PET-MAD-S 1.6 (machine-learned potential) run on Zr2CoSi2 (space group C2/m) finished: cell volume per atom = 15.9 Å³ per atom
hybrid DFT (HSE06) run on Zr8Pt2AgAu (space group I4/mmm), -0.8% biaxial strain in the (100) plane finished: cell volume per atom = 20.4 Å³ per atom